Compound & Case & Theory & Remark & Ti 2p3/2 binding energy (referenced to the Fermi level, calibrated to one measured line) [eV] \\
\hline
pristine TiN (100) facet & surface Ti atom (bonded to 5 N, and to O of the adsorbate; 0.1 Å below the adsorbate-free surface's top heavy atom) beside intact adsorbed AlMe2(OiPr), at a coverage of 0.86/nm² & PBEsol ΔSCF on r2SCAN+rVV10 geometries & its lab check passed, but had no case like this; its calibration, in a metal, may not carry over & 454.92 \\